We ran LDA on BaPt2 (Fd-3m) and found that its mean density of states in a window of roughly ±0.2 eV centred on EF is 0.563 states/eV per atom.